First-principles data

formula & case & method & remark & mean Bader net atomic charge on silicon [e] & mean Bader net atomic charge on hafnium [e] & mean Bader net atomic charge on zirconium [e] & mean Bader net atomic charge on cerium [e] & mean Bader net atomic charge on oxygen [e] \\
\hline
Si/Ce co-doped tetragonal Hf0.5Zr0.5O2 (P42/nmc) with 3.12% Si and 3.12% Ce on the cation sites & zero pressure, one Hf15Zr15SiCeO64 SQS & r2SCAN+rVV10 & the tetragonal cell is distorted, and is tetragonal only on average & 3.31 & 2.73 & 2.70 & 2.42 & -1.36 \\